With RPBE//r2SCAN+rVV10, we obtain for the removal of one surface atom as H2O(g) on hydroxylated anatase TiO2(001) (4.7 nm⁻² terminal OH) with 0.8 nm⁻² adsorbed HF (1.28 nm² surface cell) (remark: not checked against measurements; a rebuilt layer, which a real surface needn't reach; an upper bound) a removal energy (at the easiest site found, with any ligands taken from the surface) of 0.22 eV.
With scalar-relativistic r2SCAN, we obtain for a free pair of neutral magnesium and potassium atoms (lowest electronic state found, relative to the separated-atom limit) (remark: not checked against measurements) an interaction energy (0.4 Å apart) of 1094.6 eV, an interaction energy (0.45 Å apart) of 801.2 eV, an interaction energy (0.5 Å apart) of 590.4 eV, an interaction energy (0.6 Å apart) of 340.7 eV, an interaction energy (0.7 Å apart) of 213.0 eV and an interaction energy (0.8 Å apart) of 143.0 eV.
With r2SCAN+rVV10, we obtain for a surface Mo atom (bonded to 10 Mo, and to 2 F and N of the adsorbate; 0.1 Å above the adsorbate-free surface's top heavy atom) beside reacted NF3 (split into N (on Mo) and 3 × F (on Mo)) on clean (110) surface of molybdenum (0.89 nm⁻² coverage) (remark: other products may be lower) a shortest bond length Mo-Mo of 2.66 Å, a longest bond length Mo-Mo of 3.20 Å, a shortest bond length Mo-F (to the adsorbate) of 2.24 Å, a longest bond length Mo-F (to the adsorbate) of 2.28 Å and a bond length Mo-N (to the adsorbate) of 2.38 Å.
Calculations on the reaction Si-O + HF → Si-F + H-O of one molecule with one Si-O bond in amorphous Si40O70 (SiOₓ, x = 1.75) (at one 1.63 Å bond picked as typical, with the attacked Si bonded to 3 O and 1 Si, and the leaving O to 2 Si at an angle of 147° to the bond, with the molecule beside it, before it reacts) with r2SCAN+rVV10 (remark: the glass is a bond-switching model) yield a Bader charge of the attacked Si of 2.40 e, a Bader charge of the leaving O of -1.64 e, a Bader charge of the molecule's F of -0.80 e and a Bader charge of the transferred H of 0.76 e.